DFT results

Task: estimate the r2SCAN+rVV10 result for Ni₆Al₅Pb [Cmmm].
Answer: ΔH_f -0.4 eV atom⁻¹

Task: estimate the DFT-PBEsol result for CsRb₂RhO₄ [I-4m2].
Answer: ΔH_f -1.1 eV atom⁻¹

Task: estimate the DFT (LDA) result for Nb3B2 [P4/mbm] (remark: doubtful: it includes the strain energy of another functional's geometry).
Answer: ΔH_f -0.7 eV atom⁻¹

Q: What does vdW-DF2 give for W3S4Se2 [P3m1] (remark: doubtful: it includes the strain energy of another functional's geometry)?
A: The ΔH_f is -0.6 eV atom⁻¹.

In the lab, Li2O2 (hexagonal, P63/mmc) shows a formation enthalpy of -633.9 kJ/mol, or -1.642 eV/atom (298 K).
Task: estimate the TM result for LiO [P63/mmc] (started as wurtzite).
Answer: ΔH_f -1.0 eV atom⁻¹

Task: estimate the hybrid DFT (HSE06) result for Fe₅Tl [P4/mmm] (remark: doubtful: it includes the strain energy of another functional's geometry).
Answer: ΔH_f 0.2 eV atom⁻¹

Task: estimate the BLYP result for Hf5Mn4Co [P4/mmm] (remark: doubtful: it includes the strain energy of another functional's geometry).
Answer: ΔH_f -0.2 eV atom⁻¹

Q: What does MS-B86bl give for Hf₅ZrO₃ [R3]?
A: The ΔH_f is -1.7 eV atom⁻¹.

Task: estimate the DFT (r2SCAN) result for Mn₅CoSn₆ [Immm] (remark: doubtful: it includes the strain energy of another functional's geometry).
Answer: ΔH_f 0.0 eV atom⁻¹

Q: What does PET-OMat-S+D3(BJ) (machine-learned potential) give for LiNbRuPb [F-43m]?
A: The ΔH_f is -0.1 eV atom⁻¹.

Task: estimate the MACE-MPA-0 (machine-learned potential) result for NbSi₂O₆ [P-31m].
Answer: ΔH_f -2.7 eV atom⁻¹

Task: estimate the hybrid DFT (HSE06) result for CuNiSn [P-62m].
Answer: ΔH_f 0.0 eV atom⁻¹

Q: What does r2SCAN+SOC give for Rh4Zn3Sn [I4/mmm]?
A: The ΔH_f is -0.5 eV atom⁻¹.

Task: estimate the PET-OMAD-S (machine-learned potential) result for BaAu₂HfSe₄ [I222].
Answer: ΔH_f -0.9 eV atom⁻¹

Task: estimate the r2SCAN+D3(BJ)-ATM result for Nb₂WVS₈ [Pmm2].
Answer: ΔH_f -1.2 eV atom⁻¹

Q: What does TM give for SnH₃Br [Pmn2₁] (remark: doubtful: it includes the strain energy of another functional's geometry)?
A: The ΔH_f is -0.1 eV atom⁻¹.

Task: estimate the r2SCAN+D3(BJ) result for In₄S₂Se₃Te [Pm].
Answer: ΔH_f -0.6 eV atom⁻¹

Q: What does PET-OMat-S+D3(BJ) (machine-learned potential) give for AgCuIn₂Te₄ [I-42m]?
A: The ΔH_f is -0.2 eV atom⁻¹.

Q: What does AM05 give for Sr₂ZrAu₃Sb₄ [P-4m2]?
A: The ΔH_f is -0.6 eV atom⁻¹.

Task: estimate the vdW-DF2 result for Co₂SSe [I-42d].
Answer: ΔH_f -0.3 eV atom⁻¹

Task: estimate the r2SCAN+rVV10 result for LaGeBi₂ [P4/mmm].
Answer: ΔH_f -0.5 eV atom⁻¹

Q: What does DFT-PBEsol give for Ni₆Au₂Sn₄BiSb [P1]?
A: The ΔH_f is -0.2 eV atom⁻¹.

Task: estimate the PET-OMat-S (machine-learned potential) result for Nb₈Re [I4/mmm].
Answer: ΔH_f -0.1 eV atom⁻¹

Q: What does PET-OMAD-S (machine-learned potential) give for Pd3Au [Cmmm]?
A: The ΔH_f is 0.0 eV atom⁻¹.

Q: What does DFT (LDA) give for Ti₂FeN [P6₃/mmc] (remark: doubtful)?
A: The ΔH_f is -1.1 eV atom⁻¹.

Task: estimate the PET-MAD-S 1.6 (machine-learned potential) result for Sr2IrPtGa4 [Amm2].
Answer: ΔH_f -0.7 eV atom⁻¹

Q: What does DFT-PBE give for Mn₂RhCoAs₂ [Pm]?
A: The ΔH_f is -0.3 eV atom⁻¹.

Q: What does MACE-MPA-0 (machine-learned potential) give for Ti₃Al₂Cu [P-3m1]?
A: The ΔH_f is -0.2 eV atom⁻¹.

Q: What does PET-MAD-S 1.6 (machine-learned potential) give for In₂B₃P₂Sb₃ [R3m]?
A: The ΔH_f is 0.2 eV atom⁻¹.

Q: What does TPSS give for SrAgTeCl [P4/nmm]?
A: The ΔH_f is -1.4 eV atom⁻¹.

Task: estimate the AM05 result for ZrMoSn₂S₈ [C2/m] (remark: doubtful: it includes the strain energy of another functional's geometry).
Answer: ΔH_f -0.7 eV atom⁻¹

Task: estimate the MACE-MPA-0 (machine-learned potential) result for Ir₃Fe₃Ni [Cmcm].
Answer: ΔH_f 0.0 eV atom⁻¹